First-principles data

We ran DFT (PBEsol) on zirconium(IV) nitride (R-3m, No. 166) (remark: doubtful) and found that its static dielectric constant is 60.5. In experiments on Zr3N4 (amorphous), the static permittivity is 36 (film, grown by atomic layer deposition). We ran DFT (r2SCAN) on RbMgH2F (P4/mmm) (+2.25% uniaxial strain along [110], other dimensions held) and found that its static dielectric constant is 8.6. We ran DFT (r2SCAN) on Sc3BiAs4O16 (P2, No. 3) and found that its static dielectric constant is 23.0. When cesium tetrafluoroarsenate(III) (C2, No. 5) is calculated with DFT (r2SCAN), the static dielectric constant is 5.8. When Ga2CS (I-42d) (-2.4% biaxial strain in the (100) plane) is calculated with DFT (r2SCAN), the static dielectric constant is 12.0. When Zn2Al3InO8 (R-3m, No. 166) is calculated with r2SCAN+D4, the static dielectric constant is 9.6. We ran DFT (PBEsol) on Cs2Li4AsSb (Pmm2, No. 25) (remark: doubtful) and found that its static dielectric constant is 12.5. We ran DFT (r2SCAN) on Rb2TlInO4 (P2/m, No. 10) (+1% biaxial strain in the (010) plane) and found that its static dielectric constant is 12.4. When RbLaIn2Cl6 (R3, No. 146) (-0.8% biaxial strain in the (10-10) plane) is calculated with DFT (PBEsol), the static dielectric constant is 12.0. We ran r2SCAN+D3(BJ) on NaLiH4O2BrI (Pm) (at 8 GPa) and found that its static dielectric constant is 5.9. When CsSr2O6I (R-3) is calculated with DFT (PBEsol), the static dielectric constant is 9.5. When Zn2Ge3O8 (C2/m, No. 12) is calculated with DFT (r2SCAN), the static dielectric constant is 11.1. When SrMg4S2O3 (Cm, No. 8) is calculated with DFT (PBEsol), the static dielectric constant is 10.2. When CsK2InCl6 (R3, No. 146) (+2% biaxial strain in the (0001) plane) is calculated with DFT (PBEsol), the static dielectric constant is 6.4. When MgAs2 (Pna21, No. 33) is calculated with DFT (PBEsol), the static dielectric constant is 11.2. When Cu3Al3SiSe8 (P-4) is calculated with DFT (PBEsol), the static dielectric constant is 10.1. We ran DFT (r2SCAN) on SrCaI4 (Cmmm) and found that its static dielectric constant is 7.0. When SrO2 (Cmcm) (+1% biaxial strain in the (001) plane) is calculated with r2SCAN+D3(BJ), the static dielectric constant is 6.5. When potassium hexafluorostannate (P-31m, No. 162) is calculated with DFT (r2SCAN), the static dielectric constant is 4.7. We ran DFT (PBEsol) on silica (Ibam, No. 72) (-1.2% biaxial strain in the (010) plane) and found that its static dielectric constant is 4.6. Measurements on unstrained SiO2 (amorphous, vitreous silica) find a static permittivity of 4. When MgHfIrAl (F-43m) is calculated with DFT (PBEsol), the static dielectric constant is 35.2. When YInGaAlN4 (Pm) is calculated with DFT (PBEsol), the static dielectric constant is 12.2. When lanthanum niobate (I41/a, No. 88) (+1.6% biaxial strain in the (001) plane, other dimensions held) is calculated with DFT (PBEsol), the static dielectric constant is 18.3. In the lab, unstrained LaNbO4 (phase not stated) shows a static permittivity of 19.3 (ceramic, sintered at 1250 C). We ran DFT (PBEsol) on Na2CaO2 (P-3m1, No. 164) and found that its static dielectric constant is 11.9.